Computed values

r2SCAN+rVV10 predicts that vacancy-compensated Gd-doped ZrO2 (monoclinic, P21/c) with 6.25% Gd on cation sites and 1.56% vacancies on O sites (epitaxial constraint: polar phase (001), biaxial strain +1%, orientation of lowest energy for this phase, 1 SQS, Zr30Gd2O63) has an effective coordination of Gd atoms of 6.8, an average bond length of Gd of 2.304 angstrom, an effective coordination of Zr atoms of 6.6, an average bond length of Zr of 2.145 angstrom, an effective coordination of O atoms of 3.4 and an average bond length of O of 2.151 angstrom.
r2SCAN+rVV10 predicts that vacancy-compensated Gd-doped Hf0.5Zr0.5O2 (monoclinic, P21/c) with 6.25% Gd on cation sites and 1.56% vacancies on O sites (epitaxial constraint: polar phase (111), biaxial strain +2%, orientation of lowest energy for this phase, 1 SQS, Hf15Zr15Gd2O63) has an effective coordination of Gd atoms of 6.7, an average bond length of Gd of 2.292 angstrom, an effective coordination of Hf atoms of 6.6, an average bond length of Hf of 2.121 angstrom, an effective coordination of Zr atoms of 6.6 and an average bond length of Zr of 2.136 angstrom.
r2SCAN+rVV10 predicts that the tetragonal (P42/nmc) phase of HfO2 doped with Gd on 6.25% of cation sites, with 1.56% of the O sites vacant for charge compensation (epitaxial constraint: polar phase (111), biaxial strain -2%, orientation of lowest energy for this phase, 1 SQS, Hf30Gd2O63) (remark: the tetragonal cell is distorted, and is tetragonal only on average) has an effective coordination of Gd atoms of 7.2, an average bond length of Gd of 2.346 angstrom, an effective coordination of Hf atoms of 6.5, an average bond length of Hf of 2.122 angstrom, an effective coordination of O atoms of 3.3 and an average bond length of O of 2.132 angstrom.